Cs2KOsO6 (space group Cmcm) by DFT-r2SCAN => ΔHf -1.4 eV atom⁻¹
ThCo3B2 (space group P6/mmm, No. 191) by DFT-r2SCAN => ΔHf -0.4 eV atom⁻¹
HfCo5 (space group P6/mmm, No. 191) by DFT-PBE => ΔHf -0.1 eV atom⁻¹
Mn(BF4)F (space group C2/c, No. 15) by r²SCAN+U => ΔHf -3.0 eV atom⁻¹
CaLaScO4 (space group C2/m, No. 12) by DFT-PBE => ΔHf -3.3 eV atom⁻¹
Ti3Zn2B5 (space group R-3m, No. 166) by DFT-PBE => ΔHf -0.8 eV atom⁻¹
ScAsO4 (space group I41/a) by DFT-PBE => ΔHf -2.2 eV atom⁻¹
perovskite SrPdH3 by DFT-r2SCAN => ΔHf -0.6 eV atom⁻¹
Li4PtSn (space group P6/mmm) by DFT-r2SCAN => ΔHf -0.5 eV atom⁻¹
Ag3V3O8 (space group P-3) by DFT-PBE => ΔHf -1.6 eV atom⁻¹
FeRu(BO3)2 (space group P-1, No. 2) by r²SCAN+U => ΔHf -2.0 eV atom⁻¹
TlAuF6 (space group R-3m, No. 166) by DFT-r2SCAN => ΔHf -1.4 eV atom⁻¹
Cu2NiCo3S8 (space group R3m) by DFT-r2SCAN => ΔHf -0.4 eV atom⁻¹
β-Zn2V2O7 (space group C2/m) by r²SCAN+U => ΔHf -2.1 eV atom⁻¹
Mn4Ni3Cu3Si2 (space group C2/m, No. 12) by DFT-r2SCAN => ΔHf -0.3 eV atom⁻¹
LaOs2B2C (space group I4/mmm) by DFT-PBE => ΔHf -0.2 eV atom⁻¹
ScUO4 (space group Ibam, No. 72) by DFT-r2SCAN => ΔHf -3.7 eV atom⁻¹
CsLiMoP2 (space group I-4m2) by DFT-HSE06 => ΔHf -0.4 eV atom⁻¹
FeIn2O4(OH) (space group R3m) by r²SCAN+rVV10 => ΔHf -1.7 eV atom⁻¹
KPt2O6 (space group P-31m, No. 162) by DFT-r2SCAN => ΔHf -0.7 eV atom⁻¹
SrRe2Si2 (space group I4/mmm, No. 139) by DFT-r2SCAN => ΔHf -0.3 eV atom⁻¹
Al2TiVO6 (space group R-3, No. 148) by DFT-r2SCAN => ΔHf -3.1 eV atom⁻¹
AgBiSCl2 (space group Cmcm, No. 63) by r²SCAN+D4 => ΔHf -0.8 eV atom⁻¹
SrPd2Cd2 (space group I4/mmm, No. 139) by r²SCAN+rVV10 => ΔHf -0.5 eV atom⁻¹
MgIr2O6 (space group P42/mnm, No. 136) by DFT-r2SCAN => ΔHf -1.3 eV atom⁻¹
ThCl2F2 (space group C2/m, No. 12) by r²SCAN+rVV10 => ΔHf -3.5 eV atom⁻¹
VOsB4 (space group Pmma) by DFT-PBE => ΔHf -0.4 eV atom⁻¹
Li2HgGeSe4 (space group Pc, No. 7) by DFT-r2SCAN => ΔHf -0.8 eV atom⁻¹
GaOI (space group P4/nmm) by r²SCAN+D4 => ΔHf -1.3 eV atom⁻¹
LaMn2Ge2 (space group I4/mmm, No. 139) by DFT-PBEsol => ΔHf -0.4 eV atom⁻¹
LiIn5Se8 (space group P-42m, No. 111) by DFT-r2SCAN => ΔHf -0.8 eV atom⁻¹
TlVMo3S8 (space group P-6m2) by r²SCAN+rVV10 => ΔHf -1.0 eV atom⁻¹